CuZrHf4 (P4/mmm, No. 123) by SevenNet-l3i5 (machine-learned potential) → average volume per atom 21 Å^3/atom